| crystal | symmetry | case | method | remark | thin-film resistivity at 295 K (5 nm thick) [μΩ cm] | thin-film resistivity at 295 K (10 nm thick) [μΩ cm] | thin-film resistivity at 295 K (20 nm thick) [μΩ cm] |
|---|---|---|---|---|---|---|---|
| Au3In | Pmmn | (010) top surface, current along [100], single crystal with fully diffuse surfaces, with the a axis shorter than b | r2SCAN + a Boltzmann size-effect model | not checked against measurements; its bulk resistivity comes from a calculation that missed its lab check | 18.4 | 13.5 | 11.2 |